{"formula": "Bi2MgTe4", "sg": "C2/m, #12", "case": "Va_Mg⁰ defect, Mg-rich growth conditions", "xc": "r²SCAN+rVV10", "energy of formation [eV]": 2.78}